At the GGA-PBEsol level, NaPrRuH<sub>6</sub> (P4/nmm) shows a net magnetization of 0.2 μB per atom.

At the GGA-PBEsol level, CoCu<sub>6</sub> (C2/m) shows a net magnetization of 0.2 μB per atom.

According to r2SCAN+rVV10, hexagonal ReVS2Se2 (P-6m2) (using the ZrVS2Se2 cell parameters) has a net magnetization of 0.3 μB per atom.

At the GGA-PBEsol level, CaLaGdCu<sub>6</sub> (P6/mmm) shows a net magnetization of 0.8 μB per atom.

At the TM level, BaMnOsO6 (P312) (spins parallel) shows a net magnetization of 0.3 μB per atom.

According to r²SCAN, FeCo5Al4 (P4/mmm) (at 10 GPa) has a net magnetization of 0.6 μB per atom.

According to r²SCAN, MnGe (P213) (+3% uniaxial strain along [001], other dimensions held) has a net magnetization of 1.2 μB per atom. As measured, unstrained MnGe (B20, P213) has a saturation moment per atom of 0.95 μB (in a saturating field, 5 K, approximate; field-induced technical saturation above about 13 T, helimagnet, magnetization curves).

According to r²SCAN, Ti<sub>3</sub>Co<sub>5</sub>Al<sub>4</sub> (Pmm2) ((010) biaxial strain, ε = +1.5%) (remark: doubtful) has a net magnetization of 0.2 μB per atom.

At the HSE level, Fe<sub>3</sub>PtNi<sub>2</sub> (P3m1) (in the Ru<sub>3</sub>PtNi<sub>2</sub> lattice) shows a net magnetization of 1.9 μB per atom.

According to HSE, MnGaNO (Pca2<sub>1</sub>) (in the ZnGaNO lattice) has a net magnetization of 1.2 μB per atom.

According to LDA, TaRuPt<sub>4</sub> (F-43m) (remark: doubtful: the run may have ended in a false, metastable or unconverged electronic or spin state) has a net magnetization of 0.0 μB per atom.

According to r²SCAN, Co<sub>5</sub>Si<sub>3</sub> (Cmmm) (in the Co<sub>5</sub>Ge<sub>3</sub> lattice) has a net magnetization of 0.5 μB per atom.

At the SOGGA level, KCrF<sub>6</sub> (R-3) (all spins aligned parallel) shows a net magnetization of 0.1 μB per atom.

At the r²SCAN level, MnSeTe (P3m1) shows a net magnetization of 1.0 μB per atom.

At the HSE level, Ru<sub>4</sub>Ag<sub>2</sub>CuNi<sub>5</sub> (Cm) (Cm chemical order, 33% hetero-pairs) shows a net magnetization of 1.1 μB per atom.

At the GGA-PBEsol level, Ba<sub>2</sub>OsP<sub>2</sub> (I4/mmm) shows a net magnetization of 0.0 μB per atom.

According to HSE, spinel Ni<sub>2</sub>GeO<sub>4</sub> (at 5 gigapascals) has a net magnetization of 0.6 μB per atom.

According to HSEsol, FeNi<sub>5</sub> (P4/mmm) ((001) biaxial strain, ε = +3%) has a net magnetization of 1.2 μB per atom.

According to GGA-PBEsol, Sr2ZrIrO6 (C2/m) has a net magnetization of 0.1 μB per atom.

At the r²SCAN level, IrCo<sub>4</sub>Ni<sub>3</sub> (P3m1) shows a net magnetization of 1.3 μB per atom.

According to GGA-PBEsol, NdAuAl (P-62m) (remark: doubtful: the run may have ended in a false, metastable or unconverged electronic or spin state) has a net magnetization of 1.2 μB per atom.

At the MVS level, Ni2SiO4 (Fd-3m) (-1.5% uniaxial strain along [111], other dimensions held) shows a net magnetization of 0.6 μB per atom.

According to OFR2, MoRu<sub>4</sub>Co<sub>3</sub> (Cmm2) (at 1.5 gigapascals) has a net magnetization of 0.3 μB per atom.

According to MS0, NbWCo9Cu (R3m) has a net magnetization of 0.8 μB per atom.